Simulation summary

We ran PBEsol on the point defect Gd_{Sr} in infinite-layer SrCuO₂ (on 1 of 8 sublattice sites) and found that its lattice constant a is 3.898 Å, its lattice constant c is 3.368 Å, its mean distance from the doped site to its 8 nearest neighbours is 2.447 Å and its change in volume per atom is -0.958 %.

When the point defect W_{Al} in YAP (YAlO₃) (on 1 of 8 sublattice sites) is calculated with HSE06, the lattice constant a is 5.408 Å, the lattice constant b is 7.424 Å, the lattice constant c is 5.198 Å, the mean distance from the doped site to its 6 nearest neighbours is 2.067 Å and the change in volume per atom is 3.019 %.